First-principles data

W diffusion along the coincidence interface of Mo(001) with TiN(001), surface cell ratio 8:9, misorientation 45°, ε1 = -0.7% and ε2 = -0.7% in TiN; RPBE (remark: the same calculation in r2SCAN missed its lab check; an idealized interface); sum of migration energy along [010] and any defect formation energy: 2.24 eV; sum of migration energy along [-100] and any defect formation energy: 2.24 eV; activation energy in the easiest direction minus the bulk value: -1.98 eV; activation energy in the easiest direction minus the bulk value, plus the segregation energy: -1.83 eV
H diffusion along the Σ7 (0001) twist grain boundary in hcp Ru; r²SCAN (remark: this method missed its lab check); sum of migration energy along [3-1-20] and any defect formation energy: 0.60 eV; sum of migration energy along [-15-40] and any defect formation energy: 0.60 eV; activation energy in the easiest direction minus the bulk value: 0.09 eV; activation energy in the easiest direction minus the bulk value, plus the segregation energy: -0.12 eV